First-principles data

Within HSE06 with spin–orbit coupling, electrons in Y2RhSbO7 (Imma) is found to have a (S²σ/τ)_max at T = 300 K of 3.9 ×10¹⁰ W/(m K² s), a (S²σ/τ)_max at T = 600 K of 11 ×10¹⁰ W/(m K² s) and a (S²σ/τ)_max at T = 900 K of 19 ×10¹⁰ W/(m K² s).

BaCaFe4O8 (P-31m) (at 300 K) was studied in r²SCAN+U, where its κph equals 2.6 W/mK, its monoisotopic lattice thermal conductivity equals 2.6 W/mK, its lattice thermal conductivity of a polycrystal with 100 nm grains equals 2.1 W/mK, its thermal diffusivity α (lattice only) equals 1.1 mm²/s, its constant-volume heat capacity equals 2.33 MJ/(m³ K) and its heat-capacity-weighted anharmonic linewidth (% of frequency) equals 3.7.

La2Bi2Ti3O12 (Fmm2) was studied in r2SCAN meta-GGA (remark: without LO-TO splitting), where its top zone-centre optical mode equals 843 cm-1.

LaSiO3F (P-62c) (at a temperature of 600 K) was studied in r2SCAN meta-GGA, where its κph equals 1.4 W/mK, its monoisotopic lattice thermal conductivity equals 1.4 W/mK, its lattice thermal conductivity of a polycrystal with 100 nm grains equals 1.3 W/mK, its thermal diffusivity α (lattice only) equals 0.48 mm²/s, its constant-volume heat capacity equals 2.83 MJ/(m³ K) and its heat-capacity-weighted anharmonic linewidth (% of frequency) equals 4.6.

Within r2SCAN meta-GGA, AlMnY3S7 (P63) is found to have a constant-volume specific heat (Cv, 298 K) of 0.471 J g⁻¹ K⁻¹.

KPd2O3 (R-3m) (at 300 K) was studied in r2SCAN meta-GGA, where its median heat-carrier speed in the most thermally conductive direction equals 2.3 km s⁻¹ and its median relaxation time τ of the heat carriers in the direction of maximum thermal conductivity equals 10 ps.

Within r²SCAN+rVV10, PtSnSe4 (P2/m) (at 300 K) is found to have a phonon frequency below which 50% of the heat is carried of 56 cm-1 and a phonon frequency below which 90% of the heat is carried of 109 cm-1.

PdHf (Pm-3m) was studied in r2SCAN meta-GGA (remark: has imaginary modes; without LO-TO splitting), where its top zone-centre optical mode equals 123 cm-1.

Within r2SCAN meta-GGA, Ga2CaO4 (Pna21) is found to have a frequency of the strongest IR mode of 519 cm-1, an integrated IR intensity (strongest peak) of 356 km/mol, a sum of IR intensities of 3965 km/mol and a highest infrared-active longitudinal optical mode frequency of 792 cm-1.

Cr2FeBaO8 (C2/m) was studied in r²SCAN+U and HSE06, where its ε_inf equals 5.09, its ionic part of the relative permittivity equals 6.73, its n equals 2.26, its optical birefringence equals 0.868, its R (below Eg) equals 0.149 and its clamped-ion polarisability equals 25.1 Å³ per formula unit.

Mn2SnO4 (Imma) (at 600 K) was studied in r²SCAN+U, where its lattice thermal conductivity κL in the a direction equals 5.8 W/mK, its lattice thermal conductivity along [010] equals 7.5 W/mK and its κph ∥ c equals 5.6 W/mK.

Free carriers (electrons) in In3AgAs2S2 (P-4m2) was studied in HSE06 with spin–orbit coupling, where its S at carrier concentration 1e+18 cm⁻³ and T = 300 K equals -177 μV/K and its S at carrier concentration 1e+19 cm⁻³ and T = 300 K equals -57 μV/K.